Calculated properties

Within r2SCAN+U+rVV10, Tl$_{2}$Ni(SeO$_{3}$)$_{2}$ (space group C2/m) is found to have a volume of 17.2 Å³/atom.
Hf$_{2}$AgAu (space group P4mm) was studied in r2SCAN, where its reflectance (450 nm) equals 57 %, its reflectance (550 nm) equals 50 %, its reflectance (633 nm) equals 50 % and its reflectance (650 nm) equals 51 %.
Within r2SCAN, YNiSi$_{3}$ (space group I4mm) is found to have a nearest neighbours (Ni–Si) of 2.24 Å and a nearest neighbours (Y–Si) of 3.02 Å.
KCuVCl$_{6}$ (space group C2) was studied in r2SCAN+U+rVV10 shifted to the HSE06 gap, where its theoretical onset above band gap equals 0.11 eV, its onset of direct absorption at 10 per μm equals 3.66 eV, its direct absorption at 589 nm equals 0.00 per μm and its efficiency of an ideal solar cell 0.5 μm thick by direct absorption equals 9.9 %.
Ba$_{2}$HI$_{2}$F (space group P-4m2) was studied in r2SCAN+rVV10, where its distance to the next valence band equals 0.37 eV.
Within r2SCAN+rVV10, AgHg$_{2}$Br$_{5}$ (space group Cm) is found to have an energy of formation of -0.47 eV/atom.
NaPu(HF2)2F2 (space group P2_1/c) was studied in r2SCAN+U, where its electrons per atom (filled shells, F 2p) equals 5.6 and its band centre from the valence band top (filled shells, F 2p) equals -5.46 eV.
In2BiSb (space group P-4m2) was studied in r2SCAN+rVV10, where its colour CIELAB (L*) equals 69, its colour CIELAB (a*) equals 2, its colour CIELAB (b*) equals 3 and its colour CIELAB (C*) equals 4.